1. Si(100)-(2×1):Br with one Br per dimer Si atom, recoil ejection of Si from the surface, Si launched straight out along the surface normal, E_recoil = 17.93 eV, 4×Si-Si bonds, 3.31 Å under the highest atom, A = 1.18 nm², T = 0 K, one run: r²SCAN molecular dynamics Si rise (t = 116.45 fs) 6.55 Å